formula, symmetry, method, remark, highest-frequency Γ mode without LO–TO splitting [cm^-1]
RhNbGe, F4̄3m, DFT (r2SCAN), without LO-TO splitting, 243
BaLiSb, P6₃/mmc, r2SCAN+rVV10, without LO-TO splitting, 332
AlSiAsS, P3m1, r2SCAN+rVV10, without LO-TO splitting, 509
IrBi₂O₆, Pc, DFT (r2SCAN), without LO-TO splitting, 716
KLaP2S6, P21/c, DFT (r2SCAN), without LO-TO splitting, 643
RbAuBr2Cl2, C2/c, r2SCAN+rVV10, without LO-TO splitting, 348
Sc₂Rb₃Cl₉, R3̄c, r2SCAN+rVV10, without LO-TO splitting, 361
CaLaGa3OS6, P21, DFT (r2SCAN), without LO-TO splitting, 637
Ba3SrTa2O9, P63/m, DFT (r2SCAN), without LO-TO splitting, 817
InCu₂YBa₂O₇, P4/mmm, DFT (r2SCAN), has imaginary modes; without LO-TO splitting, 621
MnZnF₆, R3̄, r2SCAN+U, without LO-TO splitting, 630
Ba3HfIr2O9, P63/mmc, DFT (r2SCAN), without LO-TO splitting, 800
Sn₅O₆, P2₁/c, r2SCAN+rVV10, without LO-TO splitting, 718
magnesium selenide, R3m, r2SCAN+rVV10, without LO-TO splitting, 318
CrMgN₂, P6₃/mmc, DFT (r2SCAN), without LO-TO splitting, 807
CrCaF₅, C2/c, r2SCAN+U, without LO-TO splitting, 623
weberite-type FeMgAg₂F₇, -, r2SCAN+U, has imaginary modes; without LO-TO splitting, 563
ScY₃S₆, P2₁/m, DFT (r2SCAN), without LO-TO splitting, 360
inverse spinel CuGa2O4, Imma, DFT (r2SCAN), without LO-TO splitting, 725
Al₃Pd₂Sm, P6/mmm, DFT (r2SCAN), without LO-TO splitting, 436
CrBaF₄, I4/mcm, r2SCAN+U, without LO-TO splitting, 471
Sc₂Ba₂O₅, C2/c, DFT (r2SCAN), without LO-TO splitting, 757
Sm₂CoS₂O₁₄Te₂, P1̄, r2SCAN+U, without LO-TO splitting, 1165
TcP₃, Pnma, DFT (r2SCAN), without LO-TO splitting, 548
C₈H₈Cl₂CoN₂S₂, C2/c, r2SCAN+rVV10, without LO-TO splitting, 3488
Ag₆GeO₈S, I4₁/amd, DFT (r2SCAN), without LO-TO splitting, 1079
RhCuRb₂Cl₆, Fm3̄m, DFT (r2SCAN), without LO-TO splitting, 301
VMg₂O₄, I4₁/amd, r2SCAN+U, without LO-TO splitting, 778
Ti₄O₃F₉, C2, PBEsol+U, has imaginary modes; without LO-TO splitting, 890
Ti₂ZnBaO₆, C2/c, DFT (r2SCAN), without LO-TO splitting, 861
SrNaAs, P6̄2m, r2SCAN+rVV10, without LO-TO splitting, 220
Cu₇Pt, Fm3̄m, DFT (r2SCAN), without LO-TO splitting, 264